DFT results

crystal	space group	functional	result
orthorhombic SnBi2S4	Pnma	r²SCAN+rVV10	hole effective mass along the b axis 0.25 mₑ; hole mass parallel to the c-axis 1.2 mₑ; hole mass along the a-axis 1.7 mₑ
LaAlGeO5	C2/c	r2SCAN	effective mass of holes at 18° to the ab-plane normal 2.0 mₑ; hole eff. mass (18° from a) 7.0 mₑ; hole effective mass along the b axis 7.7 mₑ
rhombohedral VCrF6	R-3	r²SCAN+U	mh (∥ ab) 25 mₑ; hole mass parallel to the c-axis 11 mₑ
Al(SH)S	Cmc21	r²SCAN+rVV10	hole mass along the a-axis 0.26 mₑ; hole mass parallel to the c-axis 0.76 mₑ
orthorhombic CuTl2LiSe2	Ibam	r²SCAN+rVV10	hole mass parallel to the c-axis 0.28 mₑ; hole mass along the a-axis 1.3 mₑ; hole effective mass along the b axis 1.8 mₑ
triclinic C6H24Ba2N2NiO24	P-1	r²SCAN+U+rVV10	effective mass of holes in a direction inclined at 20° to [101] 7.1 mₑ; effective mass of holes in a direction inclined at 3° to [10−1] 20 mₑ
tetragonal Ru4CuSr10O20	I4/m	r2SCAN	mh (∥ ab) 6.0 mₑ; hole mass parallel to the c-axis 34 mₑ
orthorhombic AuZnKSe2	Cmme	r²SCAN+rVV10	hole mass along the a-axis 0.16 mₑ; hole effective mass along the b axis 1.9 mₑ; hole mass parallel to the c-axis 2.1 mₑ
monoclinic Zn2Rb5FrO5	Cm	r2SCAN	effective mass of holes in the [101] direction 6.5 mₑ; hole effective mass along the b axis 18 mₑ
tetragonal chromium tantalate	I41md	r²SCAN+U	mh (∥ ab) 5.9 mₑ; hole mass parallel to the c-axis 8.0 mₑ
tetragonal yttrium niobate	I41/amd	r2SCAN	mh (∥ ab) 2.9 mₑ; hole mass parallel to the c-axis 3.2 mₑ
rhombohedral In3MnNa3S8	R-3m	r2SCAN	mh (∥ ab) 0.78 mₑ; hole mass parallel to the c-axis 20 mₑ